Computed values

1. tetragonal CsInSe₂ (space group I-4m2, #119): r2SCAN+rVV10 (remark: the crystal is unstable) energy to give off solid Se 1.42 eV per atom
2. rhombohedral AgScSe₂ (space group R-3m, #166): r2SCAN+rVV10 (remark: the crystal is unstable) energy to give off solid Se 0.09 eV per atom
3. rhombohedral TlYSe₂ (space group R-3m, #166): r2SCAN+rVV10 energy to give off solid Se 1.90 eV per atom, mass that the first step gives off as Se 8.8 %
4. cubic potassium tetraselenoantimonate (K₃SbSe₄) (space group I-43m, #217): r2SCAN+rVV10 energy to give off solid Se 0.29 eV per atom, mass that the first step gives off as Se 14.2 %
5. monoclinic CsSbSe₂ (space group C2/c, #15): r2SCAN+rVV10 (remark: the crystal is unstable) energy to give off solid Se 0.54 eV per atom
6. hexagonal NaTaSe₂ (space group P6₃/mmc, #194): r2SCAN+rVV10 (remark: the crystal is unstable) energy to give off solid Se 1.66 eV per atom